Q: What does DFT-r2SCAN give for WNi4Ru (No. 216)?
A: The bare Drude plasma energy is 3.04 eV, the lowest-energy plasmon is 9.51 eV, the plasmonic quality factor −ε1/ε2 at 633 nm is 0.21, the solar-weighted absorptance of an optically thick sample is 32 %, the visible transmittance T_vis at a film thickness of 10 nm is 12 % and the mean imaginary part of the interband dielectric function from 800 to 2500 nm is 74.